First-principles data

Calculations on a surface Al atom (bonded to 5 O, and to I of the adsorbate; 2.0 Å below the adsorbate-free surface's top heavy atom) beside intact adsorbed HfI4 on Al2O3 (amorphous, 7.2 surface OH per nm²) (areal coverage of 0.90 per square nanometer) with HSE06 ΔSCF on r2SCAN+rVV10 geometries (remark: its lab check passed, but had no case like this; one small patch, and a learned potential made the glass; the surface is metastable, as it has a lower form; a bond of the surface opens) yield a core-level Al 2p3/2 binding-energy shift (relative to the substrate's own line) of 0.41 eV.

With harmonic transition-state theory on optB88-vdW//rev-vdW-DF2, we obtain for BHCl2* dissociation to BHCl* + Cl* at the (111) surface of copper (remark: the same calculation in rev-vdW-DF2 missed its lab check on barriers) a log10 of the forward rate constant in s⁻¹ (200 °C) of 10.6, a log10 of the forward rate constant in s⁻¹ (300 °C) of 11.0, a log10 of the forward rate constant in s⁻¹ (400 °C) of 11.3, a log10 of the backward rate constant in s⁻¹ (300 °C, per site at unit coverages) of 9.8 and a log10 of the reaction probability per collision from the gas (300 °C) of -0.5.